DFT results

## a free-standing (011) film of 3 cation layers cut from antipolar orthorhombic (Pbca) Hf0.5Zr0.5O2, indexed on a 10.0 × 5.2 × 5.1 Å cell, Hf and Zr in alternate planes, bare
r2SCAN+rVV10 results
remark: not checked against measurements; the film left that phase as it relaxed, and what it became depends on the search
mean Bader charge of the cations in cation layer 1 from the higher-vacuum-level face: 2.61 e
mean Bader charge of the cations in cation layer 2 from the higher-vacuum-level face: 2.57 e
mean Bader charge of the cations in cation layer 3 from the higher-vacuum-level face: 2.61 e